DFT results

r²SCAN predicts that the (010) surface of AgGaTe₂ (P2₁/c) (8.2 Å thick film) has a conduction band minimum below the vacuum level of 3.9 eV.